Calculated properties

Crystal & Space group & experimental value & Theory & Result \\
\hline
Cu3Sn & P63/mmc & Cu3Sn (orthorhombic, Cmcm): linear thermal expansion coefficient 19 10⁻⁶/K (298 to 333 K) & DFT-r2SCAN & mean linear thermal expansion (100 K) 14.9 ppm/K; mean linear thermal expansion (200 K) 18.3 ppm/K; mean linear thermal expansion (300 K) 19.2 ppm/K; mean linear thermal expansion (400 K) 19.5 ppm/K; mean linear thermal expansion (500 K) 19.6 ppm/K; mean linear thermal expansion (700 K) 19.8 ppm/K \\
Zr$_3$AlN & #63 & - & DFT-r2SCAN & mean linear thermal expansion (1000 K) 7.6 ppm/K; mean linear thermal expansion (1300 K) 7.7 ppm/K \\
NiCu$_3$ & #221 & - & DFT-r2SCAN & mean linear thermal expansion (100 K) 8.2 ppm/K; mean linear thermal expansion (200 K) 12.3 ppm/K; mean linear thermal expansion (300 K) 13.5 ppm/K; mean linear thermal expansion (400 K) 13.9 ppm/K; mean linear thermal expansion (500 K) 14.2 ppm/K; mean linear thermal expansion (700 K) 14.4 ppm/K \\
V$_3$GeC & #63 & - & DFT-r2SCAN & mean linear thermal expansion (100 K) 4.2 ppm/K; mean linear thermal expansion (200 K) 7.3 ppm/K; mean linear thermal expansion (300 K) 8.6 ppm/K; mean linear thermal expansion (400 K) 9.2 ppm/K; mean linear thermal expansion (500 K) 9.6 ppm/K; mean linear thermal expansion (700 K) 10.0 ppm/K \\
Al7BN8 & Cm & - & DFT-r2SCAN & mean linear thermal expansion (1300 K) 6.6 ppm/K \\
Sb$_4$Te$_3$ & #166 & - & r2SCAN+rVV10 & mean linear thermal expansion (100 K) 14.0 ppm/K; mean linear thermal expansion (200 K) 15.0 ppm/K; mean linear thermal expansion (300 K) 15.2 ppm/K; mean linear thermal expansion (400 K) 15.3 ppm/K; mean linear thermal expansion (500 K) 15.2 ppm/K \\
L12 TaIr$_3$ & - & - & DFT-r2SCAN & mean linear thermal expansion (100 K) 4.3 ppm/K; mean linear thermal expansion (200 K) 5.7 ppm/K; mean linear thermal expansion (300 K) 6.0 ppm/K; mean linear thermal expansion (400 K) 6.2 ppm/K; mean linear thermal expansion (500 K) 6.2 ppm/K; mean linear thermal expansion (700 K) 6.3 ppm/K \\
Bi2In4S9 & P-3c1 & - & DFT-r2SCAN & mean linear thermal expansion (1000 K) 10.9 ppm/K; mean linear thermal expansion (1300 K) 10.9 ppm/K \\
Bi$_{12}$NbO$_{20}$ & #197 & - & DFT-r2SCAN & mean linear thermal expansion (1000 K) 15.7 ppm/K \\
2H-silicon & - & - & DFT-r2SCAN & mean linear thermal expansion (1000 K) 4.2 ppm/K; mean linear thermal expansion (1300 K) 4.2 ppm/K \\
Y$_3$ScO$_6$ & #148 & - & DFT-r2SCAN & mean linear thermal expansion (100 K) 1.9 ppm/K; mean linear thermal expansion (200 K) 5.0 ppm/K; mean linear thermal expansion (300 K) 6.5 ppm/K; mean linear thermal expansion (400 K) 7.2 ppm/K; mean linear thermal expansion (500 K) 7.6 ppm/K; mean linear thermal expansion (700 K) 7.9 ppm/K \\
Sc4Ir7Si6 & Im-3m & - & DFT-r2SCAN & mean linear thermal expansion (1000 K) 8.4 ppm/K; mean linear thermal expansion (1300 K) 8.5 ppm/K \\
half-Heusler TaRuSb & - & - & DFT-r2SCAN & mean linear thermal expansion (1000 K) 6.1 ppm/K; mean linear thermal expansion (1300 K) 6.1 ppm/K \\
rock salt chromium nitride & - & - & DFT-r2SCAN & mean linear thermal expansion (1000 K) 7.9 ppm/K; mean linear thermal expansion (1300 K) 8.0 ppm/K \\
Ti2CN & P4/mmm & - & DFT-r2SCAN & mean linear thermal expansion (1000 K) 9.1 ppm/K; mean linear thermal expansion (1300 K) 9.2 ppm/K \\
dihafnium silicide (Hf$_2$Si) & #140 & - & DFT-r2SCAN & mean linear thermal expansion (1000 K) 7.6 ppm/K; mean linear thermal expansion (1300 K) 7.7 ppm/K \\
Sr$_2$Bi & #139 & - & r2SCAN+rVV10 & mean linear thermal expansion (100 K) 17.0 ppm/K; mean linear thermal expansion (200 K) 18.5 ppm/K; mean linear thermal expansion (300 K) 18.8 ppm/K; mean linear thermal expansion (400 K) 18.8 ppm/K; mean linear thermal expansion (500 K) 18.9 ppm/K; mean linear thermal expansion (700 K) 18.9 ppm/K \\
perovskite yttrium scandate & - & - & DFT-r2SCAN & mean linear thermal expansion (100 K) 2.7 ppm/K; mean linear thermal expansion (200 K) 5.8 ppm/K; mean linear thermal expansion (300 K) 7.3 ppm/K; mean linear thermal expansion (400 K) 8.1 ppm/K; mean linear thermal expansion (500 K) 8.5 ppm/K; mean linear thermal expansion (700 K) 8.9 ppm/K \\
MgNi$_2$O$_4$ & #88 & - & r2SCAN+U & mean linear thermal expansion (1000 K) 8.8 ppm/K; mean linear thermal expansion (1300 K) 9.0 ppm/K \\
yttrium ruthenate (Y$_2$Ru$_2$O$_7$) & #227 & - & DFT-r2SCAN & mean linear thermal expansion (100 K) 3.4 ppm/K; mean linear thermal expansion (200 K) 6.1 ppm/K; mean linear thermal expansion (300 K) 7.6 ppm/K; mean linear thermal expansion (400 K) 8.3 ppm/K; mean linear thermal expansion (500 K) 8.7 ppm/K; mean linear thermal expansion (700 K) 9.1 ppm/K \\
Mg$_{31}$ZnO$_{32}$ & #221 & - & DFT-r2SCAN & mean linear thermal expansion (1000 K) 13.9 ppm/K; mean linear thermal expansion (1300 K) 14.0 ppm/K \\
SmIr$_2$Si$_2$ & #139 & - & DFT-r2SCAN & mean linear thermal expansion (100 K) 4.3 ppm/K; mean linear thermal expansion (200 K) 6.3 ppm/K; mean linear thermal expansion (300 K) 7.0 ppm/K; mean linear thermal expansion (400 K) 7.3 ppm/K; mean linear thermal expansion (500 K) 7.5 ppm/K; mean linear thermal expansion (700 K) 7.6 ppm/K \\
Pd$_5$AgP & #123 & - & DFT-r2SCAN & mean linear thermal expansion (1000 K) 14.0 ppm/K \\
chromium aluminum carbide (Cr$_2$AlC) & #160 & - & DFT-r2SCAN & mean linear thermal expansion (1000 K) 11.9 ppm/K; mean linear thermal expansion (1300 K) 12.1 ppm/K \\